Calculated properties

Q: What does DFT (PBEsol) give for a Fe atom occupying a Co lattice site in cobalt boride (CoB) [No. 141] (substitution level 1/16)?
A: The density of states within about 0.4 eV of the Fermi energy is 0.703 states/eV per atom, the DOS spin polarization near EF is -14.19 % and the maximum spin magnetic moment on a single atom is 1.127 Bohr magnetons.

Task: estimate the DFT (r2SCAN) result for WPt4Cu3 [C2/m].
Answer: density of states within about 0.4 eV of the Fermi energy 0.519 states/eV per atom